alpha-quartz silica, Nb on the Si site (Nb_Si); HSE; shortest Nb–O separation, defect charge +1 1.82 Å; off-centre displacement of the Nb atom at charge +1 0.11 Å; shortest Nb–O separation, defect charge 0 1.89 Å; off-centre displacement of the Nb atom at charge 0 0.11 Å; shortest Nb–O separation, defect charge -2 1.82 Å; off-centre displacement of the Nb atom at charge -2 0.68 Å
a-InGaZnO4, Ga atom (bonded to 5 O at 1.89 to 2.04 Å), defect-free, quenched sample 6; r2SCAN with semicore states (remark: such values missed their lab check; a learned potential made the glass); nuclear quadrupole coupling constant C_Q of ⁷¹Ga 12.4 MHz
adsorbate-free Mo(110), O atom (bonded to H and C, and to Mo of the surface) of intact adsorbed acetic acid, coverage 0.89 per nm²; RPBE ΔSCF on r2SCAN+rVV10 geometries (remark: not checked against measurements); O 1s BE shift (adsorbate-free surface WF added, ref. O bound to H and C in AcOH gas) -2.07 eV
silicon–fluorine bond hydrolysis in Si(OH)F2-F by liquid water, 3 further explicit waters, in pure water, associative path; LC-ωPBE-D3(BJ)/SMD//B3LYP-D4 (remark: this method missed its lab check); Gibbs free energy of the reactant complex relative to the separated reactants at 25 °C 9.4 kJ mol⁻¹; ΔG‡(TS1) vs. separated reactants (Si–O formation, 25 °C) 27.1 kJ mol⁻¹; free-energy difference at 25 °C (first intermediate, an adduct, minus separated reactants) 2.9 kJ mol⁻¹; G_rel of intermediate 2 (adduct, 25 °C, reference: reactants at infinite separation) 6.9 kJ mol⁻¹; G(TS3, Si-F breaking) − ΣG(isolated reactants) at 25 °C 31.9 kJ mol⁻¹; ΔG of the product complex vs. separated reactants (25 °C) 8.1 kJ mol⁻¹
180° polarization domain wall on the (110) plane of orthorhombic HfO2 (space group No. 29, Pca2_1), with the tetragonal pattern kept and the polar layers shifted by half a cell; HSE06 on r2SCAN+rVV10 geometries (remark: not checked against measurements); computed bandgap energy (of a single domain, on the supercell's k-mesh) 6.13 eV; computed bandgap energy (with the walls, on the supercell's k-mesh) 6.11 eV; valence-band edge shift with respect to the single domain 0.05 eV; CBO relative to a single domain 0.03 eV
clean copper (111) surface, reaction MeSH → CH3S* + H* (by C-H scission; MeSH = methanethiol), 0.88 nm² cell; rev-vdW-DF2//r2SCAN+rVV10 (remark: r2SCAN+rVV10 missed its lab check on barriers); activation energy from the adsorbed state 1.49 eV; energy of the transition state with respect to the separated reactants 0.81 eV
an isolated pair of neutral Al and Bi atoms, lowest electronic state found, relative to the separate atoms; scalar-relativistic MP2 (remark: not checked against measurements; lacks spin-orbit coupling, which matters here); pair interaction energy at an interatomic distance of 1.6 Å 11.30 eV; pair interaction energy at an interatomic distance of 1.8 Å 4.029 eV; pair interaction energy at an interatomic distance of 2 Å 0.637 eV; pair interaction energy at an interatomic distance of 2.2 Å -0.705 eV; pair interaction energy at an interatomic distance of 2.4 Å -1.305 eV
clean ruthenium (0001) surface, reaction Ru(EtCp)(NC4H4) → Ru(EtCp)* + NC4H4* (Ru(EtCp)(NC4H4) = (ethylcyclopentadienyl)(pyrrolyl)ruthenium) at a full inhibitor layer of acetylacetone (enol) (bound by Hacac → C5H7O2* + ½ H2; 2.5 per nm²), less one molecule per cell,, 1.57 nm² cell, gas at 10 Pa; transition-state theory on optB88-vdW//r2SCAN+rVV10 (remark: not checked against measurements; the inhibitors move aside, over an unknown barrier; with estimated vibrations); Arrhenius activation energy of the reaction from the adsorbed state at 250 °C 0.19 eV; log10(k/s⁻¹) from the adsorbed state at 250 °C 11.3; base-10 logarithm of the reverse rate coefficient in s⁻¹ at 250 °C 7.8; log10 of the forward turnover frequency in s⁻¹ at 250 °C, neglecting the reverse reaction 4.2
ferroelectric Pca2_1 Hf0.5Zr0.5O2(111) film sandwiched between W-terminated WN(0001) electrodes under short-circuit conditions, 6 cation planes thick, ordered alloy, NiAs-type WN strained to fit the film, abrupt single-domain model, polarization counted from cubic fluorite; PBEsol on r2SCAN+rVV10 geometries (remark: the same calculation in r2SCAN+rVV10 missed its lab check; includes any change in the interface's bonding); change in electron Schottky barrier height on polarization reversal (P away from minus toward the electrode) -0.57 eV
MoSi2 (C11b), (112)[1-10] symmetric tilt GB, As on Si site, substituting on the most open Si site, one solute atom per 0.82 nm²; r²SCAN (remark: not checked against measurements); E_seg relative to a substitutional site in bulk MoSi2 (negative if bound) -0.37 eV
monolayer SnS in the SnS-type structure, at -2% biaxial strain, relaxed from a polar start; PBEsol with spin-orbit coupling (remark: not checked against measurements; it has no polar well); valence band maximum relative to the vacuum above (at 0.75 of the way from Γ to X) -4.404 eV; Γ-valley conduction band edge Ec relative to the vacuum level on the upper side -3.278 eV
Si (silicon), substitutional Te impurity (Te_Si); HSE; shortest Te–Si separation, defect charge +2 2.60 Å; off-centre displacement of the Te atom at charge +2 0.04 Å; shortest Te–Si separation, defect charge +1 2.60 Å; off-centre displacement of the Te atom at charge +1 0.01 Å; shortest Te–Si separation, defect charge 0 2.62 Å; off-centre displacement of the Te atom at charge 0 0.05 Å
the gas-phase reaction Si(OH)3 → Si(OH)2 + OH; PBE0-D3(BJ) (remark: not checked against measurements); bond dissociation enthalpy at 298 K 335.6 kJ mol⁻¹; ΔS_rxn at 298 K and 1 bar 135 J/(mol K)
PCl3 adsorbed on β-Si3N4(0001) with 6.0 NH2 and 6.0 NH per nm², coverage 0.67 per nm², intact; RPBE-D3//r2SCAN+rVV10 (remark: not checked against measurements); E_slab+ads − E_slab − E_ads,free -0.78 eV
H2* + Br* → HBr* + H* on Al3Sc (111), mixed Al–Sc terminated surface; harmonic transition-state theory on r2SCAN+rVV10//rev-vdW-DF2 (remark: the same calculation in rev-vdW-DF2 missed its lab check on barriers); base-10 logarithm of the per-site forward rate constant in s⁻¹ at 200 °C and unit coverages -1.1; base-10 logarithm of the per-site forward rate constant in s⁻¹ at 300 °C and unit coverages 1.3; base-10 logarithm of the per-site forward rate constant in s⁻¹ at 400 °C and unit coverages 3.1; log₁₀(k_−1/s⁻¹), reverse step, per site with θ = 1 for each reacting adsorbate, T = 300 °C 12.4
Zn2SiO4 (amorphous), reaction Zn-O + H2O → Zn-OH + H-O of one molecule with one Zn-O bond, at one 1.93 Å bond picked for a low transition state, with the attacked Zn bonded to 4 O, and the leaving O to 1 Si and 2 Zn at angles of 107° and 117° to the bond, in the product; r2SCAN+rVV10 (remark: a learned potential made the glass; other bonds change too; the attacked bond doesn't fully break); distance between the attacked Zn and the leaving O 2.04 Å; Zn···O separation of the attacked centre and the guest molecule's O 2.01 Å; distance between the O of the molecule and the transferred H 2.31 Å; distance d(O–H) between the leaving and transferred atoms 0.98 Å
charge-compensated B-doped HfO2, space group Pbcn (No. 60), 12.5% cation-site doping, 3.12% of O sites vacant, stress-free, one quasi-random Hf28B4O62 cell; GGA-PBEsol (remark: not checked against measurements); pseudocubic short-axis length 4.859 Å; pseudocubic lattice parameter bpc, with apc ≤ bpc ≤ cpc 5.148 Å; length of the longest pseudocubic cell edge 5.722 Å
wurtzite GaN [P63mc], Fe on Ga's site next to interstitial H, charge 0, spin 2, about Cs symmetry, nucleus: Fe with 1 H at 1.87 Å and 3 N at 1.93 to 1.94 Å, part of the defect and with the most spin; DD-PBE0 on HSE06 geometries; Voronoi spin population of the atom 3.526 electrons
TiO2:Al (rutile, 2 Al_Ti + 1 V_O in 16 f.u.), lowest arrangement found, stress-free, space group Fmm2; HSE06 on r2SCAN+rVV10 geometries (remark: not checked against measurements); computed bandgap energy 3.51 eV
AlIr [Pm-3m], random substitution of iridium by fluorine, 2.8 per 100 lattice sites, or 6% of the Ir sites; GGA-PBEsol (remark: many defects may have changed form on relaxing); density ρ 13.0 g/cm^3; volumetric strain with respect to the ideal crystal with an equal number of sites (error bar of at least 0.5 percentage points) -0.1 %
clean m-ZrO2(-111), C atom (bonded to O and 2 C, and to O of the surface) of intact adsorbed acetylacetone (enol), coverage 0.75 per nm²; HSE06 ΔSCF on r2SCAN+rVV10 geometries (remark: its lab check passed, but had no case like this; at best metastable, as a reacted form is lower); C 1s core ionization energy (relative to the vacuum level of the surface with no adsorbate, calibrated using one experimental peak) 293.10 eV
dissociative electron attachment to gas-phase GaCl2(NSi2H6) producing GaCl2⁻ and NSi2H6; B2GP-PLYP-D3(BJ)//ωB97X-D3(BJ) (remark: not checked against measurements); thermochemical threshold at 0 K 1.04 eV
the reaction CH3NC(CH3)NC* → CH2NC(CH3)NC* + H* on Ir(111); RPBE//rev-vdW-DF2; ETS − EIS, with the adsorbed reactant as initial state 0.67 eV
S in place of one Ta atom 3.3 Å below the Si-terminated TaSi2(10-12) surface, S relaxes off the site; BEEF-vdW on rescaled rev-vdW-DF2 geometries (remark: the same calculation in rev-vdW-DF2 missed its lab check on pure metals; a host atom moved far off its site; metastable, as a structure with a displaced host atom lies lower); E_sub (S from H2S(g) − H2(g), Ta to Ta(s)) 3.74 eV; seg. energy (ref. like site at depth 4.2 Å, negative favors this site) -0.55 eV